SevenNet-0 (machine-learned potential) predicts that BaPdSn (P213) (remark: without LO-TO splitting) has a highest phonon wavenumber at q = 0 (without LO–TO splitting) of 169 cm^-1.
PET-OMat-S (machine-learned potential) predicts that Cu2Ag3 (P4/mmm) (remark: without LO-TO splitting) has a highest phonon wavenumber at q = 0 (without LO–TO splitting) of 211 cm^-1.
PET-OMAD-S (machine-learned potential) predicts that Al4CuPdY2 (Amm2) (remark: without LO-TO splitting) has a highest phonon wavenumber at q = 0 (without LO–TO splitting) of 356 cm^-1.
SevenNet-0 (machine-learned potential) gives Sn2IrRhBa (P4/nmm) (remark: without LO-TO splitting) a highest phonon wavenumber at q = 0 (without LO–TO splitting) of 156 cm^-1.